RPBE ΔSCF on r2SCAN+rVV10 geometries gives a surface Co atom (bonded to 9 Co, and to O of the adsorbate; 0.1 Å above the adsorbate-free surface's top heavy atom) beside reacted WOCl4 (split into Cl3OW (on Co) and Cl (on Co)) on adsorbate-free Co (0001) facet (surface coverage 1.19 nm⁻²) (remark: its lab check passed, but had no case like this; other products may be lower; about the mean of a spin-split line) a ΔEB(Co 2p3/2) relative to the substrate line of -0.10 eV.